DFT results

At the PBEsol level, orthorhombic CsPSSe2(110) in Immm (thickness t = 22.7 Å) shows a valence band maximum below the vacuum level of 4.79 eV.